Simulation summary

ScAl (Pm-3m), Ar hopping between interstitial positions, at the highest saddle for diffusion in three dimensions, Ar next to 4 Sc and 3 Al, host Sc/Al displaced off the lattice sites | r2SCAN | Bader charge of Ar: -0.44 e | Bader volume of Ar: 16.8 Å³